Simulation summary

MgCu2SnTe4 [I-42m], In atom occupying a Sn lattice site (InSn), 1 of 4 replaced; HSE06 (remark: doubtful: it includes the strain energy of another functional's geometry); substitution energy E_sub: 0.0 eV
BaCa2MgSe4 [Cmcm], I atom occupying a Se lattice site (ISe) (next to 4 Ca), 1 of 16 replaced; PET-MAD-S 1.6 (machine-learned potential); substitution energy E_sub: 0.4 eV
WMo4N5 [P-6m2], C atom occupying a N lattice site (CN) (site 3 of 3), 1 of 20 replaced; LDA (remark: doubtful: it includes the strain energy of another functional's geometry); substitution energy E_sub: 0.9 eV
V2Mo2Al3 [R-3m], Ta atom occupying a Mo lattice site (Ta_Mo), 1 of 8 replaced; HSE06; substitution energy E_sub: 0.6 eV
Ni7Si [Fm-3m], In atom occupying a Si lattice site (InSi), 1 of 4 replaced; PBEsol; substitution energy E_sub: 2.0 eV
Y4Pd2Ag [R-3m], In substituting for Pd, 1 in 8; r2SCAN+rVV10 (remark: doubtful: it includes the strain energy of another functional's geometry); substitution energy E_sub: 0.5 eV
Fe3PtNi4 [I4/mmm], Co substituting for Pt, 1 in 4; PBEsol; substitution energy E_sub: 0.2 eV
SnGe12Si3 [Pm], B atom occupying a Ge lattice site (BGe) (site 9 of 12), 1 of 24 replaced; r²SCAN; substitution energy E_sub: 1.0 eV
TaS2 [R-3m], Mn atom occupying a Ta lattice site (MnTa), 1 of 8 replaced; rVV10; substitution energy E_sub: 1.4 eV
K2CaCdSb2 [P-4m2], Bi substituting for Cd, 1 in 4; vdW-DF-cx (remark: doubtful: it includes the strain energy of another functional's geometry); substitution energy E_sub: 1.2 eV
A15 Ti3Pd, Au atom occupying a Pd lattice site (AuPd), 1 of 8 replaced; PBEsol; substitution energy E_sub: -0.2 eV
Ca2Zn4GeSi3 [C222], As atom occupying a Si lattice site (AsSi) (5-fold site), 1 of 9 replaced; r²SCAN; substitution energy E_sub: -0.7 eV
MgCd2Sn3O6 [P1], In substituting for Cd (site 1 of 2), 1 in 4; HSE06+D3(BJ) (remark: doubtful: it includes the strain energy of another functional's geometry); substitution energy E_sub: 0.9 eV
Li3ClI2 [Imm2], Br atom occupying an I lattice site (BrI), 1 of 10 replaced; PBEsol; substitution energy E_sub: -0.6 eV
SiN2 [Pa-3], Au substituting for Si, 1 in 8; MACE-MPA-0 (machine-learned potential); substitution energy E_sub: 5.0 eV
tetragonal Cu2CdGeSe4, Pd atom occupying a Ge lattice site (PdGe), 1 of 5 replaced; PBEsol; substitution energy E_sub: 1.1 eV